{"formula": "As4Te3", "sg": "#166", "case": "under biaxial strain of +1.6% in the (0001) plane, other dimensions fixed", "xc": "DFT-HSE06", "electronic density of states near the Fermi level (within about 0.2 eV) [states/eV per atom]": 0.056}